Calculations on ordered CdS0.25Se0.5Te0.25 in Cm with r2SCAN yield a mean electron effective mass of 0.10 electron masses.
Calculations on Rb2Pt in Fm-3m with WC yield a mean electron effective mass of 0.59 electron masses.
Calculations on Rb2SiP2 in Ibam with PBEsol yield a mean electron effective mass of 0.60 electron masses.
With LDA, we obtain for BiSbAlS4Cl in Cm a mean electron effective mass of 0.36 electron masses.
With r2SCAN+D3(BJ)-ATM, we obtain for Sr2Ca4GeO8 in I4/mmm a mean electron effective mass of 0.41 electron masses.
With AM05, we obtain for RbTlSe in R3m a mean electron effective mass of 0.59 electron masses.
With PBEsol, we obtain for ordered Mg0.25Zn0.25Cd0.5S0.25Te0.75 in Pm a mean electron effective mass of 0.10 electron masses.
With r2SCAN, we obtain for SrPb4Se4S in Immm (remark: doubtful) a mean electron effective mass of 0.22 electron masses.
With SG4, we obtain for Ba2CN2BrCl in Cm a mean electron effective mass of 0.47 electron masses.
Calculations on CaZrGe2O7 in C2 with PBEsol yield a mean electron effective mass of 0.50 electron masses.
Calculations on ordered Mg0.25Cd0.5Zn0.25Se in Amm2 with PBEsol yield a mean electron effective mass of 0.09 electron masses.
Calculations on GaAl2B2N5 in Imm2 with PBEsol yield a mean electron effective mass of 0.42 electron masses.
Calculations on K2YBiSe4 in P2/m with r2SCAN yield a mean electron effective mass of 0.36 electron masses.
Calculations on RbKAuAs in P21/m with r2SCAN yield a mean electron effective mass of 0.34 electron masses.
Calculations on K3Ta2NbO9 in P-3m1 with BLYP yield a mean electron effective mass of 0.40 electron masses.
With HISS, we obtain for AgSbF6 in R-3 a mean electron effective mass of 0.62 electron masses.
Calculations on Mo3WS12 in P4 with rVV10 yield a mean electron effective mass of 0.40 electron masses.
With HLE17, we obtain for ordered Ba0.5Sr0.25Ca0.25O2 in Immm (remark: doubtful) a mean electron effective mass of 1.05 electron masses.
Calculations on Zn7S6Se in R3m with r2SCAN yield a mean electron effective mass of 0.18 electron masses.
With HSE06, we obtain for Hf2TiSiC4 in P3m1 a mean electron effective mass of 0.53 electron masses.
Calculations on AsTeS2 in P1 with LDA (remark: doubtful) yield a mean electron effective mass of 0.24 electron masses.
With WC, we obtain for GaBNP in P3m1 (-3.6% biaxial strain in the (0001) plane) a mean electron effective mass of 0.24 electron masses.
With TPSS, we obtain for CsMg4As3 in P4/mmm a mean electron effective mass of 0.34 electron masses.
With r2SCAN, we obtain for Al2S2Te in C2/m a mean electron effective mass of 0.62 electron masses.